Simulation summary

a-Sc₀.₈Zr₀.₂O₁.₆–4H-SiC interface by r²SCAN with hybrid band edges (remark: a learned potential made the glass; this method failed a lab check: barrier for electrons) => conduction band offset (Sc₀.₈Zr₀.₂O₁.₆ minus 4H-SiC) 0.428 eV
titanium nitride (100) [Fm3̄m] on top of barium orthovanadate (0001) [R3̄m] by r²SCAN+rVV10 (remark: this method failed a lab check: work of separation) => W_sep 0.415 J m-2
dimolybdenum nitride (001) [I4₁/amd] on top of Ti₃AlN (100) [Pm3̄m] by r²SCAN+rVV10 => W_sep 4.29 J m-2, shortest interatomic distance across the interface 2.02 Å, work function difference (Mo₂N minus Ti₃AlN) 0.00434 eV
iridium (111)/baddeleyite-structured zirconia (1̄11) by r²SCAN+rVV10 with HSE06 band edges => n-type Schottky barrier height 2.15 eV
Sc5GeTe5 (C2/m) by r²SCAN+rVV10 => density ρ 5.39 g cm⁻³, ΔE vs. competing phases 17 meV per atom, E_coh per atom 4.78 eV per atom, total density of states (TDOS) at E_F 0.27 per eV per atom
CrN₂Ti (#166), (101̄7)-oriented surface by DFT (r2SCAN) => WF 3.54 eV
Pm-3m RbAu(110) on I-42d CuInSe2(110) by r²SCAN+rVV10 with HSE06 band edges => valence band offset E_v(RbAu) − E_v(CuInSe₂) 0.381 eV, conduction band offset E_c(RbAu) − E_c(CuInSe₂) -0.181 eV
Pn-3m SiC2N4(111) on F-43m CdTe(111)A, fit 4 by r²SCAN+rVV10 with HSE06 band edges => valence band offset E_v(SiC₂N₄) − E_v(CdTe) -1.20 eV, conduction band offset E_c(SiC₂N₄) − E_c(CdTe) 3.07 eV